Calculated properties

tetragonal Cs₂AuBr (No. 123), Au and Cs on each other's sites, charge: 0 | r²SCAN+rVV10 | energy required to interchange two atoms on nearby lattice sites 1.84 eV
tetragonal Pm₂Ni₃OsGe₄ (No. 115), Ni and Os on each other's sites, charge: 0 | DFT (r2SCAN) | energy required to interchange two atoms on nearby lattice sites 0.07 eV
hexagonal Zr₅ZnSn₃ (No. 193), Sn and Zn on each other's sites, charge: 0 | DFT (r2SCAN) | energy required to interchange two atoms on nearby lattice sites 1.23 eV
wollastonite (calcium metasilicate) (No. 2), Ca and Si on each other's sites, charge: 0 | DFT (r2SCAN) | energy required to interchange two atoms on nearby lattice sites 4.75 eV
Cr3AsN (I4/mcm), As and Cr on each other's sites, charge: 0 | DFT (r2SCAN) | energy required to interchange two atoms on nearby lattice sites 3.82 eV
monoclinic Bi₃SbS₆ (No. 11), Bi and Sb on each other's sites, charge: 0 | r²SCAN+rVV10 | energy required to interchange two atoms on nearby lattice sites -0.17 eV
orthorhombic Mo₅Al₂₂ (No. 43), Al and Mo on each other's sites, charge: 0 | DFT (r2SCAN) | energy required to interchange two atoms on nearby lattice sites 1.68 eV
M'-lutetium tantalate, Lu and Ta on each other's sites, charge: 0 | DFT (r2SCAN) | energy required to interchange two atoms on nearby lattice sites 2.18 eV